Calculated properties

According to HSE06, the (10-12) surface plane of CaMg2As2 (P-3m1) (terminated by half a layer of Ca over Mg, from the bulk band edges) has an ionisation energy of 3.7 eV.
At the HSE06 level, the (0001) surface plane of Li3SrMnN3 (R-3) (terminated by 3 Li over 3 N, from the bulk band edges) shows an ionisation energy of 3.3 eV.
According to r2SCAN with HSE06 band edges, substitutional La on the Ba site in Ba3Bi2(PO4)4 (C2/c) (site 4e at 0 0.05 0.25) has an emission linewidth at room temperature for hole capture by the 0 charge state of 0.76 eV.
At the r2SCAN+rVV10 level, the (100) surface plane of HfTe3 (hafnium tritelluride) (P21/m) (terminated by Te over Hf) shows a shift of the outer Te atoms toward the vacuum, relative to the slab midplane of -0.02 Å.
At the HSE06 level, a random substitutional alloy of LiNb0.375Ta0.625O3 (R3c) shows a calculated VBM–CBM gap of 5.1 eV.
According to r2SCAN, O diffusing interstitially in TaC (tantalum carbide) (Fm-3m) (rock-salt) has a 3D migration barrier of 0.95 eV.
According to r2SCAN with HSE06 band edges, O vacancy in Y2Mo3O12 (Pba2) (site 4c at 0.01 0.37 0.43, in the growth that favours it most) (remark: further charges may be stable) has a formation energy ΔEf with the Fermi level at the center of the bandgap of 0.94 eV.
According to r2SCAN, the (010) surface of Y2Ir3Si5 (Ibam) (ending in Si over Ir) has a surface energy per unit area of 1.5 J/m2.
At the r2SCAN with HSE06 band edges level, Ce on In's site in bixbyite In2O3 (Ia-3) (site 24d at 0.28 0 0.25, in the growth that favours it most) (remark: further charges may be stable) shows a defect formation energy of the +1 charge state for EF at the valence band edge of -1.99 eV and a defect formation energy of the 0 charge state for EF at the valence band edge of 0.07 eV.
According to r2SCAN with HSE06 band edges, O on Se's site in Sc2Se3 (C2/m) (site 4i at 0.26 0 0.75, in the growth that favours it most) has a formation energy ΔEf with the Fermi level at the center of the bandgap of 0.83 eV.
According to RPA+ on HSE06's orbitals, He diffusing interstitially in Al2O3 (alumina) (corundum, q=0) (remark: this method missed its lab check) has a 3D migration barrier of 2.39 eV.
At the r2SCAN level, the (001) surface plane of ZnScRhO4 (Imma) (terminated by half a layer of Rh2O4 over Zn, from the bulk band edges) shows an ionisation energy of 5.9 eV.